Compound & System & Functional & Remark & O 1s binding energy shift without final-state effects, relative to the O average in the defect-free film [eV] & Defect-induced initial-state shift in the O 1s binding energy of the same atom [eV] \\
\hline
amorphous indium gallium oxide with an atomic In:Ga ratio of 1:1 & O atom (bonded to 3 Ga; 3.17 Å from the defect) at an O vacancy (charge 0; the missing O was bonded to 3 In and 1 Ga; nearest metals Ga at 1.5 Å, In at 2.0 Å, In at 2.4 Å, In at 2.5 Å and Ga at 3.5 Å) & DFT (r2SCAN) & not checked against measurements; a learned potential made the glass; with the core hole its sign may differ & 0.07 & -0.05 \\